First-principles data

With r2SCAN meta-GGA, we obtain for V4WRu5 (space group P4/mmm) a 400–700 nm absorption cross section per volume of a sphere in water in the small-particle limit of 6.9 μm²/μm³ and a 700–1350 nm absorption cross section per volume of a sphere in water in the small-particle limit of 3.4 μm²/μm³.